First-principles data

Task: estimate the Eliashberg theory (on r2SCAN's linear response, with PBEsol's spin-orbit correction) result for tetragonal Hf7Rh3 (P4/mmm) (spin-orbit: if heavy).
Answer: superconducting critical temperature Tc (isotropic Migdal–Eliashberg, r2SCAN, with any spin–orbit coupling correction) 3.6 K, anisotropic Eliashberg Tc (r2SCAN, with any spin-orbit correction) 4.1 K, electron-phonon mass enhancement parameter λ at the r2SCAN level, after any spin-orbit coupling correction 0.70, logarithmic average phonon frequency ω_log in r2SCAN, including any spin-orbit correction 12.3 meV, Sommerfeld constant from r2SCAN with any spin-orbit coupling correction included 35.38 mJ/(mol K²) and London magnetic penetration depth of the defect-free crystal (r2SCAN plus any SOC correction) 72 nm

Q: What does Boltzmann equation in r2SCAN+U give for tetragonal Sr2MgWO6 (temperature: 300)?
A: The mean phonon thermal conductivity κph at room temperature calculated using r2SCAN with a Hubbard U correction is 2.64 W/(m K), the lattice thermal conductivity along the least conductive direction at room temperature (BTE, r2SCAN+U) is 2.46 W/(m K), the κL,max/κL,min at room temperature from the r²SCAN+U phonon BTE is 1.22, the mean phonon Γ/ω (r2SCAN+U, 300 K) is 3.7 % and the coherence fraction κC/κL at room temperature (r2SCAN+U, BTE) is 16.27 %.

Task: estimate the r2SCAN meta-GGA result for hexagonal Y3PdAl3Si2(11-20) (P-62m).
Answer: E_surf 1.32 J/m^2

Task: estimate the r2SCANh, of the electrons alone, at long wavelengths result for delafossite CuGaO2.
Answer: birefringence Δn 0.282 and n 2.241

Q: What does r2SCAN, without spin-orbit coupling, at 300 K give for pyrochlore Y2Hf2O7 (Fd-3m)?
A: The electron DOS mass is 0.69 m0 and the hole density-of-states effective mass is 3.97 m0.

Task: estimate the HSE06 hybrid DFT result for LiBeAs (P4/nmm).
Answer: computed E_gap 1.58 eV

Task: estimate the r2SCAN+rVV10 result for the (110) surface of Zr4N (Cmce).
Answer: E_vac − EF 3.49 eV

Task: estimate the HSE06 hybrid DFT result for orthorhombic Zn3Hf2O7 (Cmc21).
Answer: formation energy from the elements -2.48 eV atom⁻¹

Task: estimate the phonons at Γ and the response to a field (r2SCAN+rVV10) result for rhombohedral RbBiS2 (R-3m).
Answer: zero-frequency dielectric constant ε(0) given to AMSET 41.8 and ħω_po 27 meV

Task: estimate the r2SCAN+U with independent particles and r2SCAN+U's gap result for perovskite CaMoO3.
Answer: polarization-dependent absorption edge shift 0.13 eV, high-frequency dielectric constant ε∞ in the independent-particle approximation 6.12, α at λ = 589 nm 20.45 per μm and photovoltaic efficiency limit for an absorber thickness of 100 nm 13.7 %

Q: What does r2SCAN meta-GGA give for triclinic Cu2ZnSiSe3S (P1) (temperature: 300)?
A: The lattice contribution to the thermal conductivity at room temperature, maximized over direction (Boltzmann equation, r2SCAN functional) is 4.77 W/(m K), the r2SCAN-BTE orientationally averaged lattice thermal conductivity at room temperature in the isotopically pure limit is 4.62 W/(m K), the four-phonon contribution to the total scattering rate of heat-carrying phonons at room temperature (BTE, r2SCAN) is 11.7 %, the r2SCAN BTE mean free path Λ50 at 50% thermal conductivity accumulation at room temperature is 134.8 nm, the lattice thermal conductivity along the a axis at room temperature from the Boltzmann transport equation with r2SCAN is 4.67 W/(m K) and the κ_lat,b (300 K, BTE, r2SCAN) is 4.55 W/(m K).

Task: estimate the r2SCAN+U+rVV10 result for rhombohedral ZnTiF6 (R-3).
Answer: modulus of rigidity (G) 32 GPa and Young's modulus 72 GPa

Q: What does r2SCAN+DMFT at 600 K with a fixed double counting give for orthorhombic MnNiSi?
A: The resistivity change with the assumed scattering rate scaled by 0.1 is 1 %, the thermoelectric power factor S²σ of the paramagnetic phase at 600 K from DMFT is 0.0 μW/(cm K²) and the electronic contribution to the thermal conductivity at 600 K (DMFT) is 7.25 W/(m K).

Q: What does r2SCAN, with independent particles give for monoclinic Ho2V2C3 (C2/m)?
A: The 193 nm k value of the film is 1.86, the thin-film refractive index (n) at λ = 193 nm is 1.62 and the layer thickness d (OD = 3, λ = 193 nm) is 58 nm.

Task: estimate the r2SCAN meta-GGA result for wurtzite-derived Zn2PN3.
Answer: lattice thermal conductivity along the a axis at room temperature from the Boltzmann transport equation with r2SCAN 29.56 W/(m K), κ_lat,b (300 K, BTE, r2SCAN) 26.95 W/(m K), lattice thermal conductivity κL in the c direction at room temperature from the phonon BTE with the r2SCAN functional 33.87 W/(m K), r2SCAN BTE mean free path Λ50 at 50% thermal conductivity accumulation at room temperature 344.0 nm, r2SCAN-BTE orientationally averaged lattice thermal conductivity at room temperature in the isotopically pure limit 31.56 W/(m K) and four-phonon contribution to the total scattering rate of heat-carrying phonons at room temperature (BTE, r2SCAN) 5.0 %

Task: estimate the r2SCAN meta-GGA result for cubic Co13Ni16 (I-43m).
Answer: theoretical density 9.04 g/cc, decomposition energy (negative if stable) 83 meV/atom, cohesive energy per atom 4.63 eV atom⁻¹ and Fermi-level density of states 0.83 per eV per atom

Q: What does r2SCAN+rVV10 give for tetragonal Ti4MnBi2 (I4/mcm)?
A: The formation energy from the elements is -0.31 eV atom⁻¹.

Q: What does r2SCAN meta-GGA give for orthorhombic Ca2Pt3Al9 (Cmcm)?
A: The bulk modulus K is 117 GPa.

Q: What does r2SCAN meta-GGA give for tetragonal Pm5Ag3 (I4/mcm) (remark: 4f moments left out; the magnetic order is undecided)?
A: The net spin moment is 0.17 μ_B/atom.

Q: What does HSE06 hybrid DFT give for ZrSi2O6 (C2/c)?
A: The formation energy from the elements is -3.10 eV atom⁻¹.

Task: estimate the r2SCAN+U+rVV10 result for orthorhombic CoMoTeO6 (P21212).
Answer: net spin moment 0.00 μ_B/atom

Task: estimate the Boltzmann equation in r2SCAN, with Ta's mass set to 92.9 result for wolframite InTaO4 (P2/c) (temperature: 300, mass of: Ta, mass: 92.9).
Answer: r2SCAN Boltzmann-transport lattice thermal conductivity κ_lat at room temperature, averaged over x, y and z, with the mass of one element artificially changed 12.25 W/(m K), r2SCAN Boltzmann-transport lattice thermal conductivity κl along the best-conducting direction at room temperature after mass substitution on one element 15.21 W/(m K), lattice thermal conductivity along the least conductive direction at room temperature (BTE, r2SCAN, one element's atomic mass modified) 9.08 W/(m K), κL,max/κL,min at room temperature (r²SCAN, BTE, mass of one element modified) 1.67, isotopically pure average lattice thermal conductivity at room temperature (r2SCAN, BTE, one element's mass changed) 12.26 W/(m K) and average frequency-normalised phonon broadening at room temperature from Boltzmann transport in r2SCAN with a modified mass for one element 1.45 %

Task: estimate the B3LYP result for B4 ZnO.
Answer: net spin moment 0.00 μ_B/atom
In experiments on ZnO (P63mc), the saturation moment per atom is 0.0045 μB (298 K, defect-induced, 480 nm sputtered oxygen-tuned film; thicker films diamagnetic, SQUID magnetometry).

Q: What does r2SCAN+U+rVV10 give for monoclinic Ba2TiOF6 (C2/m)?
A: The VB1–VB2 splitting at the VBM is 0.05 eV.